p(2×2)-reconstructed Si(100) (initially bare, buckled dimers) after an uptake of 13.5 F atoms nm⁻², one impact of a neutral 25 eV Ar atom, normally incident, aimed 0.72 Å from F at height 1.0 Å and 1.81 Å from Si at depth 0.2 Å, substrate temperature 0 K, depths relative to the highest substrate atom, negative above it by r2SCAN molecular dynamics (remark: one trajectory, not a mean) => E$_k$(projectile) at t = 1.2 fs 25.01 eV, E$_k$(projectile) at t = 7.1 fs 24.89 eV, E$_k$(projectile) at t = 13.1 fs 23.42 eV, E$_k$(projectile) at t = 19.6 fs 15.32 eV, E$_k$(projectile) at t = 21.1 fs 12.90 eV, E$_k$(projectile) at t = 30.2 fs 7.43 eV
bare (100) face of W, one impact of a neutral 15 eV He atom, incidence: normal, impact parameters: 1.29 Å and 1.64 Å (two first-layer W atoms), slab temperature: 0 K, depth origin: topmost host atom, positive downward by r2SCAN molecular dynamics (remark: one trajectory, not a mean) => E$_k$(projectile) at t = 0.5 fs 14.95 eV, E$_k$(projectile) at t = 2.9 fs 14.81 eV, E$_k$(projectile) at t = 5.4 fs 14.46 eV, E$_k$(projectile) at t = 7.8 fs 13.51 eV, E$_k$(projectile) at t = 10.5 fs 10.23 eV, E$_k$(projectile) at t = 13.7 fs 7.47 eV